Computed values

compound	space group	theory	remark	alloy formation enthalpy from the F-43m parent compounds ZnTe and BeTe [meV/atom]
BeZn3Te4	P-43m, #215	HSE06	doubtful: it includes the strain energy of another functional's geometry	15.35
BeZnTe2	P-4m2, #115	WC	doubtful: it includes the strain energy of another functional's geometry	18.41